At the PET-OMAD-S (machine-learned potential) level, hcp Ru in P6₃/mmc, no. 194 (under uniaxial strain of +3% in the [112̄0] direction, other dimensions fixed) (remark: without LO-TO splitting) shows a highest-frequency Γ mode without LO–TO splitting of 249 cm-1.